Calculated properties

Formula & Symmetry & Case & Method & Remark & Result \\
\hline
D022 VPd3 & I4/mmm & -1% biaxial strain in the (001) plane & MACE-MPA-0 (machine-learned potential) & - & energy difference ΔE with respect to the unstrained lattice 2.169 meV per atom; mean biaxial stress (tension positive) -2.411 GPa \\
InGa4P4Sb & R3m & +6.75% shear strain between [11-20] and [1-100] & PBEsol & - & energy difference ΔE with respect to the unstrained lattice 13.44 meV per atom; σ$_{shear}$ 2.882 GPa \\
BaPdO$_3$ & P6$_3$mc, hexagonal & under uniaxial strain of -2.4% in the [11-20] direction & BLYP & - & energy difference ΔE with respect to the unstrained lattice 2.802 meV per atom; stress along the uniaxial loading direction (positive for tension) -2.300 GPa \\
ordered ZnGa$_{1.5}$Al$_{0.5}$O$_4$ & R-3m, rhombohedral & -3% biaxial strain parallel to (0001) & r2SCAN & doubtful: two programs disagree under PBEsol & energy difference ΔE with respect to the unstrained lattice 25.18 meV per atom \\
α-PbO & P4/nmm & +0.8% uniaxial strain along [100] & LDA & - & energy difference ΔE with respect to the unstrained lattice 0.043 meV per atom; stress along the uniaxial loading direction (positive for tension) 0.084 GPa \\
ScBiS2 & C2/c & -2.4% uniaxial strain along [010] & MACE-MPA-0 (machine-learned potential) & - & energy difference ΔE with respect to the unstrained lattice 2.483 meV per atom; stress along the uniaxial loading direction (positive for tension) -1.500 GPa \\
diamond (carbon) & - & under uniaxial strain of -1.2% in the [111] direction & MACE-MPA-0 (machine-learned potential) & - & energy difference ΔE with respect to the unstrained lattice 2.738 meV per atom; stress along the uniaxial loading direction (positive for tension) -12.98 GPa \\
Cs$_2$AuAs & Cmcm, orthorhombic & +1.5% biaxial strain parallel to (001) & LDA & doubtful: it relaxed to a cell whose proportions differ from the given one's by over 8% & energy difference ΔE with respect to the unstrained lattice 2.559 meV per atom; mean biaxial stress (tension positive) 0.835 GPa \\
FeSi-type ruthenium monosilicide & - & -2% biaxial strain parallel to (111) & PBEsol & - & energy difference ΔE with respect to the unstrained lattice 15.89 meV per atom; mean biaxial stress (tension positive) -10.03 GPa \\
γ-indium(II) selenide & - & -2% biaxial strain parallel to (0001) & r2SCAN+D3(BJ) & - & energy difference ΔE with respect to the unstrained lattice 6.732 meV per atom; mean biaxial stress (tension positive) -1.854 GPa \\
Sc$_2$Se$_3$ (scandium sesquiselenide) & Pnma, orthorhombic & +4.5% biaxial strain parallel to (001) & LDA & - & energy difference ΔE with respect to the unstrained lattice 35.78 meV per atom; mean biaxial stress (tension positive) 5.929 GPa \\
ordered Ba$_{0.8}$Sr$_{0.2}$O & I4/m, tetragonal & strained +1.12% in shear between [110] and [001] & r2SCAN+D4 & - & energy difference ΔE with respect to the unstrained lattice 0.293 meV per atom; σ$_{shear}$ 0.412 GPa \\
GeO$_2$ (germanium(IV) oxide) & Pna2$_1$, orthorhombic & under uniaxial strain of +1% in the [100] direction & r2SCAN & - & energy difference ΔE with respect to the unstrained lattice 0.199 meV per atom; stress along the uniaxial loading direction (positive for tension) 0.419 GPa \\
Cd$_2$HgSe$_3$ & Cc, monoclinic & -0.75% biaxial strain parallel to (001) & MACE-MPA-0 (machine-learned potential) & - & energy difference ΔE with respect to the unstrained lattice 0.748 meV per atom; mean biaxial stress (tension positive) -0.527 GPa \\
Cu$_3$N (tricopper nitride) & Pm-3m, cubic & +2.4% biaxial strain parallel to (110) & rev-vdW-DF2 & - & energy difference ΔE with respect to the unstrained lattice 7.852 meV per atom; mean biaxial stress (tension positive) 3.572 GPa \\
ordered Ga$_{0.5}$Al$_{0.5}$P$_{0.5}$As$_{0.5}$ & R3m, rhombohedral & -3% uniaxial deformation along [0001], cell otherwise fixed & rSCAN & - & energy difference ΔE with respect to the unstrained lattice 10.66 meV per atom; stress along the uniaxial loading direction (positive for tension) -5.321 GPa \\
LiNbO2 & P63/mmc & -1% uniaxial strain along [11-20] & PET-OMat-S+D3(BJ) (machine-learned potential) & - & energy difference ΔE with respect to the unstrained lattice 1.266 meV per atom; stress along the uniaxial loading direction (positive for tension) -4.069 GPa \\
ordered Ga$_{0.5}$Al$_{0.5}$P & R3m, rhombohedral & -0.75% biaxial strain parallel to (0001) & GFN1-xTB (tight binding) & - & energy difference ΔE with respect to the unstrained lattice 1.195 meV per atom; mean biaxial stress (tension positive) -1.189 GPa \\
SiGe & Fmmm & -0.5% biaxial strain in the (001) plane & GFN1-xTB (tight binding) & - & energy difference ΔE with respect to the unstrained lattice 0.438 meV per atom; mean biaxial stress (tension positive) -0.580 GPa \\
Si2GeSn & Cm & -1% uniaxial strain along [010] & PET-OMAD-S (machine-learned potential) & - & energy difference ΔE with respect to the unstrained lattice 0.692 meV per atom; stress along the uniaxial loading direction (positive for tension) -0.888 GPa \\
ordered Mg$_{0.75}$Hg$_{0.25}$Se & P-43m, cubic & +1.6% biaxial strain parallel to (111) & PBEsol & - & energy difference ΔE with respect to the unstrained lattice 3.376 meV per atom; mean biaxial stress (tension positive) 1.268 GPa \\
cubic distrontium silicide & Fm-3m, cubic & -0.8% biaxial strain parallel to (001) & vdW-DF-cx & - & energy difference ΔE with respect to the unstrained lattice 1.053 meV per atom; mean biaxial stress (tension positive) -0.608 GPa \\
Ru$_2$Ni & P-3m1, trigonal & +1.6% biaxial strain parallel to (0001) & PET-OMat-S (machine-learned potential) & - & energy difference ΔE with respect to the unstrained lattice 10.95 meV per atom; mean biaxial stress (tension positive) 8.086 GPa \\
RbY$_2$InS$_4$ & P-6m2, hexagonal & +1% biaxial strain parallel to (11-20) & CHGNet 0.3.0 (machine-learned potential) & - & energy difference ΔE with respect to the unstrained lattice 0.920 meV per atom; mean biaxial stress (tension positive) 0.514 GPa \\